Simulation summary

the yttrium iron silicide YFe2Si2 in I4/mmm, tetragonal was studied in vdW-DF-cx, where its density of states N(E) averaged over approximately E_F ± 0.2 eV equals 0.877 states/eV per atom. Within LDA, Hg3Zn2Se2Te3 in R3m, rhombohedral (+1.2% uniaxial strain along [11-20]) is found to have a calculated E_g of 0.0 eV.